Task: estimate the ωB97X-D3(BJ) result for the transition state of the gas-phase protolysis Ir(hfac)(CO)2 + HI → IrI(CO)2 + Hhfac (singlet path, step 1 of 2; Hhfac: hexafluoroacetylacetone (enol), hfac: hexafluoroacetylacetonate).
Answer: abs(ν_imag) 189 cm-1, length of the extra iridium-hydrogen bond connecting the two reaction partners 1.69 Å, Ir-H Mayer bond order (extra bond between the reactants) 0.45 and Hirshfeld partial charge summed over the first reactant's atoms 0.11 e

Q: What does r²SCAN on HSE06 geometries give for a pair made of substitutional vanadium on the Si site and substitutional P on the C site in 4H-silicon carbide (4H polytype, charge 0, spin 1, on the quasi-cubic site of C and the quasi-cubic site of Si, about C3v symmetry, nucleus: V with 4 C at 1.99 to 2.47 Å and 1 P at 2.28 Å, part of the defect and with the most spin)?
A: The site spin magnetisation (Voronoi-cell integration) is 1.675 electrons.

Task: estimate the DFT-r2SCAN result for the Cl_O defect in amorphous InGaZnO4 with a low mass density of 5.24 g cm⁻³ (O site originally coordinated by Ga (1.82 Å) and two In (2.15 and 2.19 Å)) (remark: a learned potential made the glass; not checked against measurements; one site in one model).
Answer: Fermi level, counted upwards from the conduction band minimum, at which the ion takes two electrons and parts into a neutral O vacancy and a distant ion (charge +1) 0.52 eV

Q: What does ωB97X-D3(BJ) give for the gas-phase abstraction Al(C2H5)3 + CF3 → Al(C2H4)(C2H5)2 + CHF3?
A: The ΔS‡ (298 K, 1 bar, doublet path, vs. separated reactants) is -170.7 J/(mol K) and the zero-point energy correction to the activation enthalpy from separated reactants (doublet pathway) is -9.5 kJ/mol.

Task: estimate the RPBE//r²SCAN+rVV10 result for the reaction O-H* + O-B(OiPr)2* → (O)2B(OiPr)* + iPrOH (later ligand exchange; following O-H* + B(OiPr)3 → O-B(OiPr)2* + iPrOH; the grafted B is bonded to one O of the surface) on a-SiO2 at a surface coverage of 4.1 OH/nm² (simulation cell of area 1.45 nm²) (remark: r2SCAN+rVV10 missed its lab check on barriers; one patch of a glass that a learned potential made).
Answer: energy barrier 1.01 eV, reverse activation barrier Ea,r with respect to the adsorbed products 0.34 eV and effective activation barrier E_eff (maximum height of any state above any preceding state, desorption included) 1.01 eV

Task: estimate the DFT-r2SCAN result for the V_C–He complex in tungsten carbide (WC) (No. 187) (He coordination: 4 W + 1 C).
Answer: Bader charge on He -0.12 e and He Bader volume 3.6 Å3

Q: What does TASK give for an Al vacancy near the interface of Al2O3 on Al0.25Ga0.75N(0001) (6.0 Å into the Al0.25Ga0.75N from interface 1, the Ga face, (0001), of Al0.25Ga0.75N against Al2O3, at a site bonded to 4 N) (remark: one site in one model; the same calculation in HSE06 missed its lab check)?
A: The Hubbard U of the defect level, U_eff, with q = -1 as the middle charge state is 0.46 eV and the Hubbard U of the defect level, U_eff, with q = -2 as the middle charge state is 0.44 eV.

Q: What does ωB97M-V/SMD//B3LYP-D4 give for the breaking of the Al-N bond in a cluster model of AlN, AlF2(H2O)-NHAl(OH)2(H2O), on reaction with HF in the aqueous phase (pathway with the entering group first bound to the metal, at 1 M etchant with 3 more explicit waters) (remark: this method missed its lab check; the metal has fewer neighbors than in many solids, so may react far more easily than its film; the metal may hold too few waters; ωB97M-V's barriers on metals are below measured ones; forms with a further bridge, which can be much lower, were left out)?
A: The in vacuo electronic energy contribution to the free energy of activation at 25 °C is 36.2 kJ/mol, the implicit-solvent correction to the activation free energy at 25 °C is 30.3 kJ/mol, the ZPE correction to the activation free energy at 25 °C is -13.5 kJ/mol, the thermal enthalpy term in the activation free energy at 25 °C is 3.4 kJ/mol and the contribution of the entropy of activation to ΔG‡ at 25 °C (−TΔS‡) is -9.5 kJ/mol.

Q: What does DD-r²SCAN + one-dimensional multiphonon theory with HSE06 coupling give for substitutional Ir on the Al site (IrAl) in wurtzite aluminum nitride (No. 186) (total magnetization (μB): 1 for q = -3, 0 for q = -4) (remark: an unsure charge correction; the repulsion is overstated; such values missed their lab check badly, and real capture can be far faster)?
A: The direct multiphonon electron capture cross-section at room temperature, charge state -3 is 3.7e-21 cm².

Task: estimate the rev-vdW-DF2 result for the reaction Al(CH3CH(CH2)CH3)2* → Al(CH3CH(CH2)CH3)* + CH3CH(CH2)CH3* on Al/Cu-terminated θ-CuAl2(101) (remark: this method puts whole depositions too far uphill).
Answer: surface reaction energy ΔE, each adsorbate in its own cell -0.03 eV

Q: What does r²SCAN+rVV10//rev-vdW-DF2 give for the reaction MoBr4* → MoBr3* + Br* on Si-terminated tetragonal MoSi2(112) precovered with 7.3 H per nm² (1.24 nm² cell) (remark: the same calculation in rev-vdW-DF2 missed its lab check on clean surfaces' barriers; the surface itself rearranges; the layer rearranges into a higher form than its reference, and a lower one may exist)?
A: The barrier height from the adsorbed reactant to the transition state is 0.06 eV, the transition-state level on the energy profile, with the gas-phase reactant as zero is -1.79 eV and the transition-state destabilisation relative to the clean surface, both energies referenced to the gas (positive = less stable) is 1.18 eV.

Task: estimate the r²SCAN on HSE06 geometries result for substitutional S on the O site (SO) in monoclinic gallium oxide (charge +1, spin 1/2, on the O site with 3 Ga at a mean 1.91 Å, about C1 symmetry, nucleus: Ga with 3 O at 1.80 to 1.83 Å and 1 S at 2.22 Å, 2.22 Å from the atom with the most spin) (remark: this charge is never the stable one; the isotropic part lacks core polarization; in a test radical the isotropic part was over 25% off the all-electron value).
Answer: A_iso(⁶⁹Ga) -45.7 MHz and dipolar hyperfine coupling T(⁶⁹Ga) (A∥ = A_iso + 2T) -1.77 MHz

Q: What does DFT-r2SCAN give for the P–Mg complex (PIn–MgIn) in zinc-blende indium phosphide (No. 216) (charge 0, C1 symmetry, local vibrational mode: the highest of 12 found about its light atoms) (remark: further local modes may be missing)?
A: The harmonic wavenumber is 375 cm-1 and the harmonic mode frequency ω (64-site supercell, Brillouin zone sampled at one point) is 371 cm-1.

Q: What does r²SCAN on r²SCAN+rVV10 geometries give for 2H-WSe2 (P63/mmc) with Mn on 4.17% of the W sites (6.7×10²⁰ cm⁻³) (bulk layered crystal, periodic array of neutral dopants, at the undoped r2SCAN+rVV10 lattice, site symmetry mm2, no spin-orbit coupling) (remark: not checked against measurements; another form is close in energy, and other methods may prefer it; the valence band edge is ill-defined)?
A: The theoretical first moment of the lowest majority-spin in-gap impurity band above the VBM is 0.27 eV, the theoretical bottom of the lowest in-gap impurity band (majority spin) above the VBM is 0.19 eV, the theoretical top of the lowest majority-spin impurity-derived gap band above Ev is 0.30 eV, the filling of the lowest majority-spin dopant-induced band inside the gap is 100 %, the percentage of the lowest majority-spin impurity band in the gap residing on Mn is 12 % and the localisation on the atoms neighbouring Mn of the lowest majority-spin in-gap impurity band is 14 %.

Task: estimate the HSE06 on r²SCAN geometries result for a Ga atom (bonded to 4 O; 2.84 Å from the defect) at an O vacancy (charge 0; the missing O was bonded to 1 Ga and 2 Zn; nearest metals Ga at 1.5 Å, Zn at 1.8 Å, Zn at 2.1 Å, Ga at 2.8 Å and Ga at 3.3 Å) in amorphous GaZnO_x (Ga/Zn = 1/1) (remark: such values missed their lab check; a learned potential made the glass).
Answer: gallium-71 quadrupolar coupling C_Q 23.9 MHz

Task: estimate the ωB97M-V/SMD//B3LYP-D4 result for the first intermediate in the aqueous cleavage of the Ge-N bond of GeF3-NHGe(OH)3 (a cluster model of the oxidised surface of a nitride of Ge) by HCl (3 further explicit waters, etchant at 1 mol/L, its parts already together, associative path; at this point: adduct).
Answer: WBI of the Ge–N bond to the leaving group 0.78, partial charge on the central Ge from IAO population analysis 1.65 e, q_IAO(leaving N) -1.07 e and Wiberg index of the Ge–Cl bond just formed 0.83

Task: estimate the ωB97M-V//ωB97X-D3(BJ) result for the gas-phase insertion Ta(CH3)3Cl2 + SiCl2 → Ta(SiCl2CH3)(CH3)2Cl2 (remark: this method missed its lab check on transition metals' reaction enthalpies).
Answer: reaction enthalpy ΔHr (298 K) -157.9 kJ/mol, ΔG of reaction at 100 °C and 1 bar -94.2 kJ/mol, ΔG of reaction at 200 °C and 1 bar -77.0 kJ/mol, ΔG of reaction at 300 °C and 1 bar -60.0 kJ/mol and ΔG of reaction at 400 °C and 1 bar -43.2 kJ/mol

Task: estimate the HSE06 on r²SCAN geometries result for a Zn atom (bonded to 6 O; 3.43 Å from the defect) at an O vacancy holding two H (charge +2; as one H on metal and a hydroxyl; the missing O was bonded to 2 Ga and 2 Zn; nearest metals Ga at 1.7 Å, Ga at 2.3 Å, Zn at 2.4 Å, Zn at 2.5 Å and Ga at 3.5 Å) in amorphous GaZnO_x (Ga/Zn = 2/1) (remark: such values missed their lab check; a learned potential made the glass).
Answer: ⁶⁷Zn NQCC (C_Q) 18.8 MHz

Task: estimate the DFT-HSE06 result for interstitial B in monoclinic ZrO2 (P21/c) (with the pure elements as reservoirs) (remark: a lower state may be missing; not checked against measurements).
Answer: E_f(q = -3, EF = E_VBM) 18.14 eV

Task: estimate the r²SCAN-D4/SMD//B3LYP-D4 result for the aqueous scission of the scandium–nitrogen bond in ScCl2(H2O)-NHSc(OH)2(H2O) (a molecular model for ScN) by HF in the presence of H3O⁺ (pathway with the new ligand coordinating to the metal first, 3 additional explicit waters, preformed etchant complex at 1 mol/L) (remark: this method missed its lab check; no saddle was found, so a constrained structure stands in for it; a structure keeps a stray imaginary mode; includes the metal's uptake of water; the metal may hold too few waters; forms with a further bridge, which can be much lower, were left out).
Answer: ΔG of TS2 vs. separated reactants (Sc–N cleavage, 25 °C) -120.9 kJ/mol

Task: estimate the r²SCAN+rVV10 result for substitutional Er on the Sb site (ErSb) in BiSbTe3 (No. 10) (atomically ordered alloy).
Answer: erbium Bader net charge at a total defect charge of 0 1.75 e

Q: What does r²SCAN+rVV10//rev-vdW-DF2 give for OCCH2CC(O)O* dissociation into CH2CC(O)O* and CO* on Ir(100) (remark: the same calculation in rev-vdW-DF2 missed its lab check)?
A: The barrier height from the adsorbed reactant to the transition state is 0.78 eV.

Task: estimate the DFT-r2SCAN result for an O atom (bonded to 1 In and 2 Ga; 3.74 Å from the defect) at interstitial H (charge -1; as H on metal; nearest metals Zn at 1.7 Å, In at 2.0 Å, Ga at 3.0 Å, In at 3.3 Å and Zn at 3.4 Å) in a-InGaZnO (In:Ga:Zn = 3:2:1) (remark: not checked against measurements; a learned potential made the glass; usually not the lowest form at this charge; includes a lasting rearrangement of the glass; without the cell's charged background, about 0.2 eV higher per unit of positive charge; with the core hole its sign may differ).
Answer: O 1s binding energy shift in the initial-state approximation, relative to the O mean in the pristine film 0.52 eV and initial-state oxygen 1s core-electron binding energy minus that of the same atom without the defect 0.37 eV

Q: What does r²SCAN+rVV10 give for a (001) slab in vacuum with 6 cation layers cleaved from bulk α-PbO2-type GeO2 (space group Pbcn) (2×1 slab supercell, top and bottom each binding 5 H2O per 46 Å² cell, (hkl) in the 4.3 × 5.3 × 4.8 Å setting) (remark: not checked against measurements)?
A: The average Bader charge per cation in cation layer 1 from each surface, both sides averaged is 2.58 e, the average Bader charge per cation in cation layer 2 from each surface, both sides averaged is 2.59 e and the average Bader charge per cation in cation layer 3 from each surface, both sides averaged is 2.58 e.